{"compound": "Sn2Mn2Cu", "space_group": "Pmma", "method": "TPSS", "DOS near EF (about ±0.4 eV) [states/eV per atom]": 0.626, "spin polarisation of the electronic states near the Fermi level [%]": -22.91, "highest spin moment of any atom [μ_B]": 2.982}
{"compound": "Ni5GaSe8", "space_group": "I-4m2", "system": "P substituting for Se (next to 1 Ga and 3 Ni), 1 in 16", "method": "PBEsol", "DOS near EF (about ±0.4 eV) [states/eV per atom]": 0.603}
{"compound": "(10-10)-oriented Cu3Ir surface", "space_group": "P63/mmc", "system": "4.5 Å thick film", "method": "PBEsol", "computed Eg [eV]": 0.0}
{"compound": "cubic CaSiO3 perovskite", "space_group": "Pm-3m", "system": "Ta substituting for Ca, 1 in 8", "method": "r2SCAN", "total magnetization of the cell [μ_B]": 2.926, "highest spin moment of any atom [μ_B]": 1.967}
{"compound": "zirconium disulphide", "space_group": "C2/m", "lab value": "ZrS2 (C6, P-3m1): band gap 1.68 eV (indirect)", "method": "LDA", "computed width of the largest electronic gap close to EF [eV]": 0.924, "computed HOMO-LUMO gap [eV]": 0.924}
{"compound": "(100)-oriented Al3Ga2Zn2 surface", "space_group": "C2/m", "system": "5.7 Å thick film", "method": "HSE03", "remark": "doubtful: it includes the strain energy of another functional's geometry", "surface formation energy [J/m^2]": 0.7}
{"compound": "CaMg2ZnN", "space_group": "P4/mmm", "method": "r2SCAN", "computed Eg [eV]": 0.0}
{"compound": "CrMo3W4C8", "space_group": "Amm2", "method": "PBEsol", "DOS near EF (about ±0.4 eV) [states/eV per atom]": 0.215}